Computed values

With r2SCAN meta-GGA, we obtain for La2Pt4Al3Si (P-4m2) a density of states within about 0.4 eV of the Fermi level of 0.550 states/eV per atom.
With r2SCAN meta-GGA, we obtain for substitutional Na on the Y site (Na<sub>Y</sub>) in M-YTaO<sub>4</sub> (1 of 4 replaced) a lattice constant a of 6.999 Å, a lattice constant b of 10.95 Å, a lattice constant c of 5.063 Å, a mean distance from the doped site to its 8 nearest neighbours of 2.488 Å and a change in volume per atom of 1.293 %.
Calculations on tetragonal Sc<sub>2</sub>Ti<sub>2</sub>Ge<sub>2</sub>N (No. 139) with DFT (PBEsol) yield a computed band gap of 0.00 eV.
With SevenNet-0 (machine-learned potential), we obtain for Ba3MgO (Pm-3m) a longitudinal speed of sound in a polycrystal of 3.493 km/s, a transverse speed of sound in a polycrystal of 1.694 km/s and an elastic Debye temperature of 171.7 K.
Calculations on a (010)-oriented orthorhombic La<sub>2</sub>RuFeSi<sub>4</sub> surface (No. 38) (8.4 Å thick film) with HSE06 hybrid DFT yield a net moment of 0.21 μB/atom.
With DFT (PBEsol), we obtain for a (010)-oriented monoclinic CdHg<sub>2</sub>Te<sub>3</sub> surface (No. 9) (20.7 Å thick film) a surface energy of 0.23 J/m2.
With HSE06 hybrid DFT, we obtain for a (100) surface slab of CaFe<sub>2</sub>SiP (approximately 8 Å thick) a net moment of 1.00 μB/atom.
Calculations on orthorhombic V<sub>3</sub>MoMn<sub>4</sub> (No. 47) with DFT (PBEsol) yield a density of states within about 0.4 eV of the Fermi level of 0.802 states/eV per atom.
Calculations on monoclinic Ba<sub>6</sub>RuPtPd<sub>8</sub>Au<sub>8</sub> (No. 3) with r2SCAN meta-GGA yield an energy of formation of -0.54 eV/atom.
With HSE06 hybrid DFT, we obtain for the (001) surface of TlCl (Fm-3m) (15.8 Å film) an ionization energy of 5.94 eV.
Calculations on orthorhombic ordered V<sub>2</sub>Al<sub>0.25</sub>Ga<sub>0.75</sub> (No. 71) with PET-MAD-S 1.6 (machine-learned potential) yield a shear modulus (Hill average) of 61.35 GPa, a Young's modulus (Hill average) of 162.2 GPa, a highest zone-centre vibration of the computed cell of 346.3 cm⁻¹, an energy of mixing from V2Ga and V2Al in the I4/mmm structure of -0.945 meV/atom, a Poisson's ratio (Hill average) of 0.322 and a longitudinal speed of sound in a polycrystal of 6.023 km/s.
In experiments on undoped AgAlGeSe4 (phase not stated), the band gap is 2.02 eV. With HSE06 hybrid DFT, we obtain for a neutral Ag-on-Se antisite (Ag<sub>Se</sub>) in tetragonal AgAlGeSe<sub>4</sub> (No. 82) (cell size N<sub>atoms</sub> = 35) a computed widest gap near the Fermi level of 1.052 eV and a computed gap between filled and empty levels of 0.000 eV.
Calculations on monoclinic La<sub>3</sub>Pt<sub>4</sub>ZnCd<sub>3</sub> (No. 8) with DFT (PBEsol) yield an energy of formation of -0.75 eV/atom.
With r2SCAN meta-GGA, we obtain for monoclinic Lu<sub>4</sub>Al<sub>3</sub>GaC<sub>4</sub> (No. 8) a volume of 15.2 Å³/atom.
Calculations on the (11-20) surface of InAlBP3 (P3m1) (9.3 Å film) with rMS-RPBEl yield an electron affinity of 4.25 eV.
Calculations on hexagonal MgYCu (No. 189) with DFT-LDA yield a computed band gap of 0.00 eV.
With HISS+SOC, we obtain for a free-standing 2D crystal of WTe<sub>2</sub> a computed widest gap near the Fermi level of 1.111 eV and a computed gap between filled and empty levels of 1.111 eV.
With DFT (PBEsol), we obtain for a neutral vacancy on the Al sublattice (V<sub>Al</sub>) (next to 6 Al and 5 Pt) in triclinic Pt<sub>4</sub>Cu<sub>2</sub>Al<sub>9</sub> (No. 2) (30-site supercell, all Δμ = 0 relative to the elemental phases) a defect formation energy of 2.37 eV.
With MVS, we obtain for a (0001)-oriented hexagonal BaAu<sub>3</sub>Bi<sub>3</sub> surface (No. 176) (12.0 Å thick film) a density of states within about 0.2 eV of the Fermi level of 0.256 states/eV per atom.
With HSE06 hybrid DFT, we obtain for a neutral Hf vacancy (next to 3 C and 3 N) in Hf2TaC2N (P3m1) (54-atom cell, from the pure elements) (remark: doubtful: it includes the strain energy of another functional's geometry) a defect formation energy of 4.68 eV.
With DFT (PBEsol), we obtain for triclinic CsTiSeS<sub>2</sub> (No. 2) (remark: doubtful) a mean electron mass of 1.39 m_e.
Calculations on L12 Ni<sub>3</sub>Si with DFT (PBEsol) yield a volume of 10.4 Å³/atom.
Calculations on substitutional Sn on the C site (Sn<sub>C</sub>) (next to 4 Nb) in trigonal ZrNb<sub>2</sub>Si<sub>2</sub>C<sub>5</sub> (No. 156) (1 of 20 replaced) with HSE06 hybrid DFT yield a density of states within about 0.4 eV of the Fermi level of 0.192 states/eV per atom.
With r2SCAN meta-GGA, we obtain for tetragonal Rh<sub>4</sub>CoGa<sub>5</sub> (No. 123) (remark: doubtful) an energy of formation of -0.62 eV/atom.